Simulation summary

When V2Nb3Ta2C7 in R3m is calculated with optB88-vdW, the near-Fermi-level density of states (DOS, window half-width ≈ 0.4 eV) is 0.440 states/eV per atom.
When a neutral vacancy on the Sb sublattice in UAsSb in P4/nmm (24-atom cell) is calculated with PBEsol, the near-Fermi-level density of states (DOS, window half-width ≈ 0.4 eV) is 1.985 states/eV per atom and the highest spin moment of any atom is 1.614 Bohr magnetons.
We ran optB88-vdW on Ag-site Hg in Ca5Ag2Cd in Fmmm (1 in 8) and found that its near-Fermi-level density of states (DOS, window half-width ≈ 0.4 eV) is 0.752 states/eV per atom.
We ran r2SCAN on Ti3CrN4 in Pmmm and found that its near-Fermi-level density of states (DOS, window half-width ≈ 0.4 eV) is 0.405 states/eV per atom, its electron spin polarization in an energy window around EF is 5.04 % and its highest spin moment of any atom is 2.365 Bohr magnetons.
We ran PBEsol on a neutral vacancy on the C sublattice (site 3 of 3) in Si6C5Ge in P-4m2 (48-atom cell) (remark: doubtful: the cell's symmetry or starting geometry may have kept it from a lower structure) and found that its near-Fermi-level density of states (DOS, window half-width ≈ 0.4 eV) is 0.181 states/eV per atom.
When Ru-site Fe (site 1 of 3) in Ca2Ru3CoGe4 in P-4m2 (1 in 9) is calculated with HSE06, the near-Fermi-level density of states (DOS, window half-width ≈ 0.4 eV) is 0.349 states/eV per atom.
When In substituting for Ga (3-fold site) in BaMg2Ga6 in Immm (1 in 24) is calculated with r2SCAN, the near-Fermi-level density of states (DOS, window half-width ≈ 0.4 eV) is 0.300 states/eV per atom.
When Sr3Pd6Bi2Sb in P-3m1 is calculated with LDA, the near-Fermi-level density of states (DOS, window half-width ≈ 0.4 eV) is 0.342 states/eV per atom.
When Co-site Cu (site 8 of 8) in Ir3Rh5Co8 in P3m1 (4.17% Cu) is calculated with PBEsol, the near-Fermi-level density of states (DOS, window half-width ≈ 0.4 eV) is 1.173 states/eV per atom, the electron spin polarization in an energy window around EF is -20.72 %, the net spin magnetic moment per cell is 42.55 Bohr magnetons and the highest spin moment of any atom is 1.817 Bohr magnetons.
We ran LDA on Cu-site Pd (site 2 of 5) in Ag4Cu5 in Cm (1 in 20) and found that its near-Fermi-level density of states (DOS, window half-width ≈ 0.4 eV) is 0.294 states/eV per atom.
We ran SOGGA11 on Sn4Sb3Te in Cmmm and found that its near-Fermi-level density of states (DOS, window half-width ≈ 0.4 eV) is 0.463 states/eV per atom.
When Hf-site Nb in Hf2MnCo3 in P6_3/mmc (1 in 12) is calculated with SOGGA (remark: not the ground state), the near-Fermi-level density of states (DOS, window half-width ≈ 0.4 eV) is 1.218 states/eV per atom, the electron spin polarization in an energy window around EF is -10.76 %, the net spin magnetic moment per cell is 19.19 Bohr magnetons and the highest spin moment of any atom is 2.108 Bohr magnetons.